Simulation summary

| compound | theory | result |
|---|---|---|
| Sb-doped a-Ti0.50(Si,Ge)0.50/Si0.5Ge0.5 interface (sample 19, dopant on Si site 2 in layer 1, coordination 1 Ti + 1 Ge + 3 Si) | PET-MAD (a learned potential, unrelaxed) | energy change on segregation from the bulk -0.411 eV |
| oxygen adsorbed on Au(111) | r2SCAN (our DFT code, free layers: 2, k points: 12, layers: 4, spin orbit: False) | adsorption energy E_ads of O at 1/4 monolayer -0.0635 eV; Φ(1/4 ML) − Φ(clean) 0.62 eV; out-of-plane O vibration frequency at 1/4 monolayer 380 cm^-1 |
| O hopping along NH(for O)-Si⁴⁺-CH2(for O) in amorphous SiO2, model B (around 1: Si-O-Si 117° and 130°) at -2.1% strain | PET-MAD (a learned potential) | site energy difference (final site minus initial site) -2.25 eV; migration energy barrier 1.76 eV |
| Σ9(114) GB in molybdenum with interstitial S at site 1 in a 2-fold supercell | LDA (CP2K, unrelaxed, minimal basis) | specific grain boundary resistance 0.562 fΩ m² |
| (11-22) grain boundary in Ru with interstitial O at site 1 | PET-MAD (a learned potential) | average segregation energy per defect -0.512 eV; GB energy 0.189 J/m²; excess free volume 0.309 Å |
| Si0.5Ge0.5/amorphous Ti0.50(Si,Ge)0.50 interface (sample 3) with Ga in place of Si at site 2 of layer 2 (neighboring atoms: 2 Ge and 2 Si) | a tunnelling model on HSE06 + SOC | log₁₀ of the contact resistance-area product in Ω·cm² -9.00 |
| Si hopping along Si⁰-Sn(for Si²⁺)-O at a Si(001)/SiO2 interface, model A (entry 38: Si-Si 2.34 Å, Si-O-Si 143°) | PET-MAD (a learned potential) | formation energy referenced to the atom in crystalline Si 3.99 eV; site energy difference (final site minus initial site) -2.73 eV |
| Si0.5Ge0.5/amorphous Ti0.50(Si,Ge)0.50 interface (sample 4) with P in place of Si at site 1 of layer 2 (neighboring atoms: 3 Ge and 1 Si) | r2SCAN (VASP, relaxed, force limit: 0.01) | energy change on segregation from the bulk -0.568 eV; shift in the Schottky barrier for electrons -0.196 eV; dopant-induced volume change 0.442 Å3 |
| oxygen on a monolayer of Pb on Y(0001) | PET-MAD (a learned potential) | adsorption energy E_ads of O at 1/4 monolayer -6.94 eV; differential O adsorption energy from 1/4 to 1/2 ML -6.64 eV; differential adsorption energy of oxygen on going from 1/2 to 1 monolayer 2.30 eV; out-of-plane O vibration frequency at 1/4 monolayer 243 cm^-1 |
| substitutional Sb on Si site 4 (2 Ti and 4 Si neighbors) in layer 2 of the a-Ti0.50Si0.50/Si interface (sample 9) | a tunnelling model on r2SCAN (VASP, relaxed, spin orbit: False) | log₁₀ of the contact resistance-area product in Ω·cm² -9.30 |
| (10-13) grain boundary in Ru with interstitial C at site 1 | PET-MAD (a learned potential, grain ang: 18, relaxed ang: 13) | average segregation energy per defect -0.982 eV; excess free volume 0.264 Å |
| O2 on a Pt(111)-supported Pd monolayer with no preadsorbed species | HSE06 (VASP) | E_a for O2 dissociation 0.72 eV; O2 dissociative adsorption energy E_ads -2.06 eV; surface work function (WF) before interaction with the incident O2 5.19 eV |
| oxygen adsorbed on a single atomic layer of platinum on iridium (111) after a dose of 1000 langmuir of O2 at 250 kelvin | r2SCAN (VASP) | adsorption energy of the last-adsorbed oxygen atoms -0.727 eV; integral adsorption energy per O atom -0.66 eV |
| W Σ11(332) GB + B_i (site 2) + O_i (site 3) + Si_W (loose site) | LDA (SIESTA, unrelaxed, minimal basis) | specific grain boundary resistance 0.7595 fΩ m² |
| Si diffusion via the O–Si⁴⁺–O path around site 33 in a-SiO2 model C (∠Si–O–Si = 126°, 155°) | r2SCAN (CP2K, on a learned potential's structure) | site energy difference (final site minus initial site) -0.365 eV; migration energy barrier 2.64 eV |
| oxygen on a monolayer of Pt on Ru(0001), after 1000 L of O2 at 250 K | the mean of r2SCAN and BEEF-vdW | adsorption energy of the last-adsorbed oxygen atoms -0.368 eV; integral adsorption energy per O atom -0.309 eV |
| Si⁰–Si¹⁺–O migration path for H in the thick Si(001)/SiO2 interface model H (entry 29: Si–Si distance 2.36 Å, Si–O–Si angle 145°) | HSE06 hybrid DFT | formation energy referenced to the atom in crystalline Si -0.0614 eV; site energy difference (final site minus initial site) -0.126 eV; migration energy barrier 0.89 eV |
| O* on strained Al(111) (ε = +0.8%) | the mean of r2SCAN and BEEF-vdW | adsorption energy E_ads of O at 1/4 monolayer -4.47 eV; differential O adsorption energy from 1/4 to 1/2 ML -4.88 eV; differential adsorption energy of oxygen on going from 1/2 to 1 monolayer -5.14 eV; Φ(1/4 ML) − Φ(clean) -0.05 eV; out-of-plane O vibration frequency at 1/4 monolayer 383 cm^-1; energy cost of switching the first and second atomic layers with O on the surface 0.00 eV/atom |
| Si0.5Ge0.5/amorphous Ti0.50(Si,Ge)0.50 interface (sample 13) with B in place of Si at site 1 of layer 1 (neighboring atoms: 2 Ge and 2 Si) | a tunnelling model on r2SCAN (VASP, relaxed) | log₁₀ of the contact resistance-area product in Ω·cm² -9.05 |
| O* on strained Cu(111) (ε = +1%) | BEEF-vdW (VASP) | adsorption energy E_ads of O at 1/4 monolayer -1.44 eV; differential O adsorption energy from 1/4 to 1/2 ML -0.143 eV; differential adsorption energy of oxygen on going from 1/2 to 1 monolayer 1.16 eV; Φ(1/4 ML) − Φ(clean) 1.1 eV; out-of-plane O vibration frequency at 1/4 monolayer 430 cm^-1 |
| CF2 inserting at F2Si in an F-capped Si2O2 ring | ωB97M-V (PySCF, def2-TZVPD) | reaction barrier 0.067 eV; reaction energy ΔE -1.746 eV |
| Ca hopping along Si⁴⁺-S(for O)-Si⁴⁺ in amorphous SiO2, model A (across 22: Si-O-Si 136°) with charge +2 | HSE06 hybrid DFT | formation energy relative to the equally charged host, with the atom's chemical potential taken in crystalline Si -12.1 eV; site energy difference (final site minus initial site) 0.184 eV |
| N hopping along O-Si⁴⁺-O in amorphous SiO2, model C (around 33: Si-O-Si 126° and 155°) | HSE06 (CP2K, on a learned potential's structure) | site energy difference (final site minus initial site) 0.390 eV; migration energy barrier 3.18 eV |
| As for Si in plane 4 (site 1, with 4 Si as neighbours) at a contact of amorphous Ti0.50Si0.50 on Si, wide sample 7 | a tunnelling model on r2SCAN (VASP, relaxed) | log₁₀ of the contact resistance-area product in Ω·cm² -9.38 |
| F-doped Rh Σ11(113) GB (interstitial site 1) | PET-MAD (a learned potential) | average segregation energy per defect -1.43 eV; GB energy -1.48 J/m²; excess free volume 0.974 Å |
| Co Σ3(111) GB with interstitial C at site 1 | PET-OMATPES (a learned potential) | average segregation energy per defect 0.283 eV; GB energy 0.974 J/m²; excess free volume 0.503 Å |
| C substituting for Si in the film (site 10, 4 Ti and 3 Si neighbors) of the amorphous Ti0.50Si0.50/Si contact (wide sample 10) | r2SCAN (VASP, relaxed) | energy change on segregation from the bulk 1.28 eV; shift in the Schottky barrier for electrons 0.0302 eV; dopant-induced volume change -6.93 Å3 |
| oxygen adsorbed on Re(0001) | HSE06 (our DFT code) | adsorption energy E_ads of O at 1/4 monolayer -3.80 eV; differential O adsorption energy from 1/4 to 1/2 ML -3.78 eV |
| C2F4 elimination from H2(H3SiO)Si–CF2CF3 | OrbMol (a learned potential, on PBE0 structures) | reaction barrier 2.076 eV; reaction energy ΔE 0.085 eV |
| Pb hopping along Si⁰-Si³⁺-O at a Si(110)/SiO2 interface, model A (entry 1: Si-Si 2.33 Å, Si-O-Si 125°) | PET-MAD (a learned potential) | formation energy referenced to the atom in crystalline Si 2.81 eV; site energy difference (final site minus initial site) 0.884 eV |
| O on W(110) exposed to 3 L O2 at 300 K | BEEF-vdW (VASP) | adsorption energy of the last-adsorbed oxygen atoms -3.60 eV; integral adsorption energy per O atom -3.88 eV |
| O* on strained V(110) (ε = -4.9%) | the mean of r2SCAN and BEEF-vdW | adsorption energy E_ads of O at 1/4 monolayer -4.92 eV; differential O adsorption energy from 1/4 to 1/2 ML -4.01 eV; differential adsorption energy of oxygen on going from 1/2 to 1 monolayer -2.87 eV; energy cost of switching the first and second atomic layers with O on the surface 0.00 eV/atom |